Calculated properties

We ran a mean-field microkinetic model on r²SCAN+rVV10//rev-vdW-DF2 (worse than guessing on published processes) on Rh growth on Rh(211) by thermal ALD with alternating pulses of Rh(Cp)(COD) and O2 (doses: 10 Pa for 2 s then 100 Pa for 10 s, with 5 s purges, cod: 1,5-cyclooctadiene) (remark: this model missed its lab check; depends on steps whose barriers are unknown; every site acts as a step edge in the model; the precursor already loosens a ligand as it lands; the model has no sink for the precursor's carbon, so any that stays limits growth; crowding rests on a rough rule; saturation is unsure, as dense layers rebuild the surface; the slab's lower magnetic state isn't used; self-limited growth; the cycles swing, perhaps falsely, and their mean is taken) and found that its net Rh gain per ALD cycle at a substrate temperature of 200 °C is 1.5 atoms/nm².